DFT results

InP, O replacing P neighboring a missing In atom, in its lowest form at each charge by HSE06 => lowest principal value of the elastic dipole (positive if it expands the crystal) (charge -1, Fermi level at the valence band top) -16.5 eV, middle principal value of the elastic dipole (positive if it expands the crystal) (charge -1, Fermi level at the valence band top) -13.4 eV, highest principal value of the elastic dipole (positive if it expands the crystal) (charge -1, Fermi level at the valence band top) -5.6 eV
oxygen vacancy with 2 incorporated hydrogen atoms near the interface of amorphous HfO2 on amorphous InGa3Zn2O8, 5.8 Å into the amorphous HfO2 from interface 1 by r2SCAN (remark: one site in one model; the passivant doesn't stay bonded at the defect; this method missed its lab check) => O-H bond length (charge state +4) 0.972 Å, harmonic O-H stretch wavenumber (charge state +4) 3655 cm-1, anharmonic O-H stretch wavenumber (charge state +4) 3476 cm-1, harmonic O-D stretch wavenumber (charge state +4) 2661 cm-1, anharmonic O-D stretch wavenumber (charge state +4) 2565 cm-1
Rb2Hg7 (P-3m1), r2SCAN structure by LAK + Boltzmann transport with a constant mean free path (remark: not checked against measurements) => transverse orbital magnetoresistance Δρ/ρ (averaged over three axes, with field times mean free path at 100 T nm) 2.9 %, transverse orbital magnetoresistance Δρ/ρ (averaged over three axes, with field times mean free path at 1000 T nm) 64 %, longitudinal orbital magnetoresistance Δρ/ρ (averaged over three axes, with field times mean free path at 100 T nm) 1.1 %, longitudinal orbital magnetoresistance Δρ/ρ (averaged over three axes, with field times mean free path at 1000 T nm) 22 %
reaction of [Sn(OH)6]²⁻ with C2H4O2 in water to give [Sn(C2H3O2)(OH)5]²⁻ and H2O, ligand, in any protonation state: acetate by r2SCAN-D4/SMD//B3LYP-D4 with no outer waters (remark: not checked against measurements, and ωB97M-V/SMD's mean absolute error on binding constants is 8.1 log units) => log10 of the equilibrium constant at 25 °C 5.8
gas-phase ion-pair formation e⁻ + SiF2(NMe2) → SiF2⁻ + NMe2⁺ + e⁻ by B2GP-PLYP-D3(BJ)//ωB97X-D3(BJ) (remark: not checked against measurements; a ground state's spin is unsure; the ion is taken intact, though it has a lower isomer) => thermochemical threshold energy at 0 K 10.65 eV
scandium–molybdenum neutral-atom pair in isolation, lowest electronic state found, spin-unrestricted by scalar-relativistic PBE0 (remark: unlike r2SCAN's) => net number of unpaired spins (1.6 Å apart) 3
amorphous In-Zn-O with In:Zn = 1:5, O atom (bonded to 4 Zn; 3.49 Å from the defect) at an O vacancy (charge 0; the missing O was bonded to 4 Zn; nearest metals Zn at 1.5 Å, Zn at 1.8 Å, Zn at 2.0 Å, Zn at 2.4 Å and Zn at 3.2 Å) by HSE06 on r2SCAN geometries (remark: such values missed their lab check; a learned potential made the glass) => quadrupole coupling C_Q of ¹⁷O 3.26 MHz
solution-phase reaction HF + SiH2(OH)(SiH3) → SiH2F(SiH3) + H2O (solvent: water), undissociated molecules at 1 mol/L in pure water, no explicit solvent by LC-ωPBE-D3(BJ)/SMD//B3LYP-D4 (remark: checked against only a few measurements; the continuum hydrates HF too weakly) => Gibbs energy of reaction at 25 °C -30.9 kJ/mol
vacant O site near the interface of the HfO2/SiO2 stack on the (110) face of Si, 1.2 Å into the amorphous SiO2 from interface 1, the upper (110) face of Si against SiO2, total charge 0, reaction: Si-Si + H2 → Si-H + H-Si by r2SCAN (remark: one path at one site in one model; not checked against measurements) => energy of the initial state relative to the neutral site alone and H2 in the gas 0.48 eV, energy of the transition state relative to the neutral site alone and H2 in the gas 1.81 eV, energy of the final state relative to the neutral site alone and H2 in the gas -0.76 eV
initially clean Pt(111) after adsorption of 30.0 O atoms per nm², removal of one surface atom as PtO2(g), 0.80 nm² cell by rev-vdW-DF2//r2SCAN+rVV10 (remark: not checked against measurements; a rebuilt layer, which a real surface needn't reach; an upper bound; r2SCAN+rVV10's magnetism here may be an artefact) => removal energy (at the easiest site found, with any ligands taken from the surface) 6.57 eV
NiCp2 adsorbed on bare C54-TiSi2(001), coverage 0.64 per nm², intact by r2SCAN+rVV10 (remark: not checked against measurements; partly dissociated, with a bond stretched by over 18%; the thin slab distorts; the surface is metastable, as it has a lower form; a bond of the surface opens) => adsorption energy (negative if bound) -3.37 eV
NbP (I41md, #109), isolated [100] nanowire with a diameter of 0.49 nm, made, 4 atoms per repeat, as Nb2P2, 300 K, current along the wire by PBEsol + non-self-consistent spin-orbit coupling on rescaled r2SCAN geometries (remark: not checked against measurements) => ballistic conductance (Fermi level shifted by -0.2 eV) 1.98 G₀, ballistic conductance (Fermi level shifted by -0.1 eV) 1.24 G₀, ballistic conductance (Fermi level shifted by +0.1 eV) 0.913 G₀, ballistic conductance (Fermi level shifted by +0.2 eV) 0.998 G₀
dissociation of adsorbed Nb(CH3NCH2) into adsorbed Nb and adsorbed CH3NCH2 on the Si-terminated NbSi2(10-12) surface by optB88-vdW//rev-vdW-DF2 (remark: the same calculation in rev-vdW-DF2 missed its lab check; the surface itself rearranges) => activation barrier from the adsorbed reactant 1.19 eV
Al (Fm-3m, #225), in tension along [110], other stresses relaxed by r2SCAN => distance between the Al-Al neighbours that the load stretches most (at 12.5% tensile strain) 3.173 Å, distance between the Al-Al neighbours that the load stretches most (at 15% tensile strain) 3.243 Å, distance between the Al-Al neighbours that the load stretches most (at 17.5% tensile strain) 3.314 Å
amorphous indium gallium zinc oxide with an atomic ratio of In:Ga:Zn = 2:1:1, O atom (bonded to 1 In, 1 Ga and 1 Zn; 3.01 Å from the defect) at an O vacancy holding one H (charge -1; as H on metal; the missing O was bonded to 1 Ga and 2 Zn; nearest metals Zn at 1.6 Å, Ga at 1.6 Å, Zn at 2.2 Å, Zn at 2.6 Å and In at 3.3 Å) by LAK on r2SCAN geometries (remark: such values missed their lab check; a learned potential made the glass; the structure isn't a minimum in HSE06; it may ionize in a larger cell; metals trap two of the electrons, and in HSE06 such forms are almost never as stable as charge +1) => quadrupole coupling C_Q of ¹⁷O 3.78 MHz
surface V_Ir on IrSi(010) (MnP prototype, Ir/Si termination), ideal cut by r2SCAN (remark: this method missed its lab check on pure metals' adatoms; the perfect crystal would probably distort at 0 K; a lower path may exist; this ideal face wouldn't be stable in equilibrium; the crystal distorts easily, so it may depend on the cell; may not be converged with the cell's size) => activation energy of diffusion, formation plus migration (along [100], stoichiometric crystal at 300 °C) 1.87 eV, activation energy of diffusion, formation plus migration (across [100], stoichiometric crystal at 300 °C) 3.30 eV